First-principles data

1. LiAg3Rh2O6 in C2/m, +1.5% uniaxial strain along [001]: DFT-PBE cell volume per atom 13 Å^3/atom
2. orthorhombic calcium zinc fluoride Ca3ZnF8 in Cmmm: DFT-HSE06 calculated lowest direct band-gap energy E_dir 8.021 eV
3. cubic intermetallic MgYAuPb in F-43m, (001) biaxial strain, ε = +2%: SevenNet-0 (machine-learned potential) (remark: without LO-TO splitting) highest optical phonon frequency at Γ 183 cm^-1
4. tetragonal vanadium iron gallium carbide V3Fe3Ga2C2 in P-4m2: MACE-MPA-0 (machine-learned potential) (remark: without LO-TO splitting) highest optical phonon frequency at Γ 641 cm^-1
5. trigonal ordered WS1.25Se0.75 in P3m1: GFN1-xTB (tight binding) cell volume per atom 18 Å^3/atom
6. orthorhombic platinum nickel silicide PtNiSi2 in Pmn21, (100) biaxial strain, ε = +1.6%: DFT-PBE maximum distance from Pt to its first-shell neighbors 2.855 Å, strain perpendicular to the (100) plane -2.083 %
7. monoclinic chromium tantalum telluride CrTaTe4 in P2/m, spins antiparallel between neighbouring (010) planes: rev-vdW-DF2 N(E) within ~0.4 eV of EF 0.425 states/eV per atom, largest atomic spin magnetic moment 2.613 μ_B, energy relative to the FM-initialized state -32.60 meV per Cr atom
8. orthorhombic scandium indium nitride Sc2InN3 in Immm, at 2 GPa: DFT-PBE (remark: without LO-TO splitting) highest optical phonon frequency at Γ 539 cm^-1
9. B20 iron monosilicide, +1.6% axial strain in the [111] direction: DFT-PBE minimum optical phonon frequency ω_min at the Γ point (imaginary modes negative) 203.0 cm^-1
10. hexagonal Ga2NBr in P-6m2: rVV10 cell volume per atom 22 Å^3/atom
11. monoclinic titanium vanadium niobium oxide TiV2NbO8 in C2/m, (010) biaxial strain, ε = +1%: DFT-PBE maximum distance from V to its first-shell neighbors 2.031 Å, strain perpendicular to the (010) plane -0.592 %
12. monoclinic ordered Mg0.125Zn0.875O in Pm, -1.6% axial strain in the [010] direction: DFT-PBE orientationally averaged effective hole mass (harmonic average) 0.539 m0, strain energy per atom 1.176 meV/atom, σ (uniaxial, tension positive) -1.941 GPa